Calculated properties

orthorhombic Cs₁₀Ag₅MnTa₄Te₂₀ [Fddd] by r2SCAN+rVV10 -> volume 39.8 Å³/atom